Calculated properties

* Pd₂Si in P6̄2m, hexagonal, Sb impurity, chemical-potential range limited by precipitation of the pure elements or by vacancies forming spontaneously, without other compounds as competing phases: r2SCAN (remark: this method missed its lab check; this route is in doubt) equilibrium activation energy of diffusion by Pd vacancies, from its most stable site (Pd-rich) 5.72 eV, equilibrium activation energy of diffusion by Pd vacancies, from its most stable site (Si-rich) 1.56 eV